Calculated properties

* α-cristobalite SiO2(101) with 4.9 OCH3 per nm², etch step (*O)3Si(OCH3) + HF(g) + H2O(g) → (*O)3SiF + CH3OH(g) + H2O(g) (HF replacing OCH3, with H2O as the proton's relay), 1.63 nm² cell: r2SCAN+rVV10 E$_{HOMO}$ − E$_{vac}$ of the slab before reaction -6.72 eV, E$_{LUMO}$ − E$_{vac}$ of the slab before reaction -0.48 eV, E$_{HOMO}$ of the reacted slab (E$_{vac}$ = 0, any gas product removed) -6.76 eV, E$_{LUMO}$ of the reacted slab (E$_{vac}$ = 0, any gas product removed) -0.56 eV